Crystal; Symmetry; Case; Method; Remark; Result
bilayer of GaSe-type Ga2SSe (S-Ga-Ga-Se from the bottom) on GaSe midway between AbbA BaaB and AbbA CbbC stacking; -; stacking written from the bottom layer up, anion sites capitalized, lattice mismatch fully accommodated by strain; HSE06-D3(BJ) on r²SCAN+rVV10 geometries; not checked against measurements; out-of-plane potential difference (top minus bottom, in vacuum) 215.4 mV
amorphous InZnO_x (In/Zn = 1/2); -; "O atom (bonded to 2 In and 2 Zn; 2.91 Å from the defect) at interstitial H (charge -1; as a hydroxyl; nearest metals Zn at 2.2 Å, Zn at 2.2 Å, Zn at 2.6 Å, In at 2.7 Å and In at 2.9 Å)"; HSE06 on r²SCAN geometries; "such values missed their lab check; a learned potential made the glass; it may ionize in a larger cell; metals trap two of the electrons, and in HSE06 such forms are almost never as stable as charge +1"; electric quadrupole coupling constant C_Q of the O-17 nucleus -1.87 MHz
(10-10) face of AlN whose topmost Al atoms each carry one OH and whose topmost N atoms each carry one H; -; band of the N-H stretch of weakly hydrogen-bonded NH bonded to three Al (one mode per cell) at the reacting site before the step O-H* + HfCl4 → O-HfCl3* + HCl, supercell cross-section 0.9 nm²; HSE06-D3(BJ); -; mean length of the bonds involved in the stretch 1.025 Å
gas-phase dissociation NbF4(NHtBu)⁻ → NbF4 + NHtBu⁻; -; -; ωB97M-V//ωB97X-D3(BJ); not checked against measurements; dissociation energy at 0 K 4.29 eV
free-standing (011) slab of polar orthorhombic (Pca21) ZrO2 with 6 cation layers; -; c as the polar axis, unpassivated; r²SCAN on r²SCAN+rVV10 geometries; "not checked against measurements; it may have no barrier to the lower form; only metastable"; difference in vacuum energy level, positively poled face minus negatively poled face -1.07 eV
(0001) face of beta-Si3N4 carrying 6.0 NH2 sites and 6.0 NH sites per nm²; -; gain peak (mostly the antisymmetric C-H stretch of CH3 bonded to Si) in the infrared difference spectrum (after less before, reacting groups only, field normal to the surface, 20 cm-1 line width) of the step N-H* + SiMe3Cl → N-SiMe3* + HCl, supercell cross-section 1.5 nm²; r²SCAN+rVV10; "such values missed their lab check in r2SCAN+rVV10; the product may have lower forms"; harmonic vibrational frequency 3091 cm⁻¹
amorphous InGaO_x (In/Ga = 1/2); -; "O atom (neighbours Ga at 1.85 Å (which has 4 O), Ga at 1.92 Å (4 O), In at 2.11 Å (5 O); 2.26 Å from the defect) at an O vacancy (charge +2; the missing O was bonded to 1 In and 2 Ga; nearest metals Ga at 2.0 Å, Ga at 2.3 Å, In at 2.5 Å, Ga at 2.9 Å and Ga at 3.1 Å)"; LAK with a full core hole on r²SCAN geometries; "such values missed their lab check; a learned potential made the glass"; "O K-edge XAS onset shift vs. the same atom in the defect-free structure 0.20 eV; change in oxygen K-edge X-ray absorption centroid energy from that of the same atom without the defect -0.65 eV"
2H-WS2 (P63/mmc) doped on the S site to I/(I + S) = 6.25% (2.3×10²¹ cm⁻³); -; bulk layered material, ordered neutral dopants, lattice constants fixed at pristine r2SCAN+rVV10 values, SOC neglected; LAK on r²SCAN+rVV10 geometries; not checked against measurements; "change in VBM energy due to doping, with the host atom cores as reference -0.019 eV; Bloch spectral weight of the VB edge 94 %; I contribution to the valence band maximum 0.5 %; conduction-band shift ΔEc relative to the undoped crystal, aligned at the host cores -0.261 eV; Bloch spectral weight of the CB edge 83 %; CBM weight on I 6.0 %"
amorphous InZnO_x (In/Zn = 2/1); -; "12 O atoms (those within 4 Å of the defect) at interstitial H (charge -1; as H on metal; nearest metals Zn at 1.6 Å, Zn at 1.7 Å, In at 2.9 Å, In at 3.3 Å and Zn at 3.6 Å)"; r2SCAN meta-GGA; "not checked against measurements; a learned potential made the glass; usually not the lowest form at this charge; includes a lasting rearrangement of the glass; without the cell's charged background, about 0.2 eV higher per unit of positive charge"; average initial-state O 1s core-level binding energy shift relative to the same atoms in the defect-free structure 0.16 eV
amorphous GaZnO_x (Ga/Zn = 1/2); -; "Zn atom (bonded to 4 O; 3.70 Å from the defect) at an O vacancy holding two H (charge +2; as one H on metal and a hydroxyl; the missing O was bonded to 1 Ga and 3 Zn; nearest metals Ga at 1.7 Å, Zn at 2.3 Å, Zn at 2.8 Å, Zn at 3.0 Å and Zn at 3.4 Å)"; r2SCAN meta-GGA; "not checked against measurements; a learned potential made the glass; without the cell's charged background, about 0.2 eV higher per unit of positive charge; with the core hole its sign may differ"; "initial-state ΔBE(Zn 1s) vs. the Zn mean in the defect-free film -0.13 eV; defect-induced initial-state shift in the Zn 1s binding energy of the same atom -0.03 eV"
tetragonal HfSiO4 (hafnium(IV) silicate); I4_1/amd, no. 141; oxygen vacancy adjacent to a lanthanum-for-hafnium substitution, defect charge of -1; r2SCAN meta-GGA; "such values missed their lab check, which had only other elements; the frozen core may make Hf's shifts 10 to 20% too large"; initial-state Hf 4f core-level binding energy shift relative to the pristine crystal for an atom 2.9 Å from the defect center -0.37 eV
4H-carborundum; -; mercury-for-silicon substitution, 4H polytype, charge 0, spin 1, on the hexagonal site of Si, about Cs symmetry, nucleus: C with 4 Si at 1.88 to 1.89 Å, 2.88 Å from the atom with the most spin, mean of 2 alike; r²SCAN on HSE06 geometries; in a test radical the isotropic part was over 25% off the all-electron value; "¹³C Fermi contact term a 8.59 MHz; dipolar ¹³C hyperfine coupling constant T (A∥ = a_iso + 2T) 2.63 MHz"
beta-Ga2O3; C2/m; F on O's site next to Mg on Ga's site, charge +1, spin 1/2, on the O site with 3 Ga at a mean 1.91 Å and the Ga site with 6 O at a mean 2.00 Å, about C1 symmetry, nucleus: Mg with 5 O at 1.96 to 2.13 Å and 1 F at 2.11 Å, part of the defect, 2.13 Å from the atom with the most spin; HSE06 hybrid DFT; the isotropic part lacks core polarization; "smallest-magnitude principal value of the ²⁵Mg hyperfine tensor 1.61 MHz; ²⁵Mg HFC principal component Aii (middle in magnitude) 2.49 MHz; magnesium-25 hyperfine interaction along the principal axis of strongest coupling 2.50 MHz"
unfunctionalized NiAl(110); -; ordered monolayer of the amine C4H11N (R-NH2 → RNH2*, R = butyl), Γ = 4.33 molecules nm⁻², 1/cell; optB88-vdW on rev-vdW-DF2 geometries; not checked against measurements; grafting energy per molecule from the vapour onto the ungrafted surface (favourable when negative) -1.18 eV
amorphous multicomponent oxide with In, Ga and Zn cations in a mole ratio of 2:3:1; -; O atom (bonded to 2 In and 2 Zn at 1.90 to 2.23 Å), defect-free, melt-quenched sample 3; LAK on r²SCAN geometries; "such values missed their lab check; a learned potential made the glass"; electric quadrupole coupling constant C_Q of the O-17 nucleus 1.37 MHz
amorphous HfO2 with 2 Cl substituted for each O at 7.5 per nm², from the bare surface; -; recoil ejection of HfCl3 from the surface, whole HfCl3 group kicked along the outward surface normal, 3 Hf–Cl bonds to the surface, group's Hf atom 1.39 Å below the topmost atom, 1.19 nm² cell, 0 K; HSE06 on r²SCAN geometries; "not checked against measurements; a learned potential made the glass"; frozen-fragment dissociation energy for loss of neutral HfCl3 6.39 eV
zinc-blende GaAs; F-43m; Si on As's site next to a vacancy of Ga, charge -1, spin 1/2, about Cs symmetry, nucleus: Ga with 4 As at 2.45 to 2.47 Å, 2.46 Å from the atom with the most spin, mean of 2 alike; PBEsol on HSE06 geometries; "this charge is never the stable one; not a gapped ground state in this method"; integrated spin magnetization in the atom's Voronoi volume 0.016 electrons
hexagonal gallium mononitride; -; sulfur-for-nitrogen substitution adjacent to a magnesium-for-gallium substitution, charge 0, atom: S with 3 Ga at 2.23 to 2.24 Å and 1 Mg at 2.36 Å, part of the defect; PBEsol ΔSCF on r²SCAN geometries; such values missed their lab check, which had only other elements; ΔEB(S 2p) relative to S_N (q = +1) -0.71 eV
amorphous GeSe2; -; reaction Ge-Se + H2O → Ge-OH + H-Se of one molecule with one Ge-Se bond, at one 2.34 Å bond picked for a low transition state, with the attacked Ge bonded to 4 Se, and the leaving Se to 2 Ge at an angle of 103° to the bond, in the product; r²SCAN+rVV10; a learned potential made the glass; "Ge(attacked)–Se(leaving) distance 3.41 Å; Ge···O separation of the attacked centre and the guest molecule's O 1.77 Å; interatomic distance between the reacting molecule's O and the migrating H 2.44 Å; leaving Se–transferred H separation 1.47 Å"
monoclinic InGaZnO4 (indium gallium zinc oxide); P2/m, no. 10; zinc vacancy adjacent to an aluminum-for-zinc substitution, ordered-cation model, N↑ − N↓ equivalent to 1 μB at q = 0 and 0 μB at q = -1; r2SCAN meta-GGA; "one charge is never the lowest (negative U); such barriers missed their lab check, and real ones can be far lower"; classical activation energy for electron capture at charge 0, from the CC diagram 0.59 eV
hexagonal Ti (titanium); P6_3/mmc, no. 194; lanthanum diffusion by exchange with a vacancy, substituting for Ti, as a complex with a vacant Ti site; RPBE on r²SCAN geometries; the same calculation in r2SCAN missed its lab check on differences between solutes; "Q with thermal equilibrium vacancies 2.23 eV; activation energy for diffusion with a frozen-in vacancy concentration 0.15 eV"
tetragonal TaP (tantalum monophosphide); I4_1md, no. 109; free-standing (001) slab, 0.57 nm thick,, 4 atomic layers thick, inequivalent surfaces, Ta-terminated top covered by an ordered hydrogen overlayer at 9 atoms nm⁻², T = 300 K, current ∥ the less conductive in-plane ⟨100⟩ axis; r2SCAN meta-GGA; "not checked against measurements; the relaxation wasn't fully converged; magnetic here, unlike the bulk, perhaps spuriously; functionals differ widely on its moments"; "ballistic conductance divided by width (Gb/W) 2.43 G₀/nm; G_ballistic/A 0.330 ×10¹⁵ S/m²; Sharvin conductance per unit area relative to the bulk value 6.47; σ/σ_bulk in the constant relaxation time approximation with τ = τ_bulk 4.28; majority-spin fraction of the ballistic conductance 42 %; ballistic conductance normalised by that of the bare film for the same transport direction 0.844"
scission of the Si-N bond of Si(NHSiH3)2(NH2)-NH2 (a Si3N4 model cluster) by H2PO4⁻ in aqueous solution; -; associative alternative to the lowest reaction path identified, at 1 M etchant with 3 more explicit waters; r²SCAN-D4/SMD//B3LYP-D4; "this method missed its lab check; ωB97M-V's Si-N barriers are far below those from measured etch rates"; Gibbs free energy barrier at 25 °C (largest rise from the reactants or any preceding minimum) 29.3 kJ/mol
an interstitial O2 molecule in amorphous In-Zn oxide (In:Zn = 1:5); -; -; r2SCAN meta-GGA; "a learned potential made the glass; not checked against measurements, and a related check on crystals missed"; standard deviation over sites beside voids of the effective correlation energy U 0.50 eV